GeSeS (space group P2_1/c) / G0W0 from r2SCAN, before the exciton / computed G₀W₀ quasiparticle gap (excitonic effects neglected) 3.40 eV
Mg2CdO3 (space group P-3m1) / G0W0 from r2SCAN, before the exciton / computed G₀W₀ quasiparticle gap (excitonic effects neglected) 4.38 eV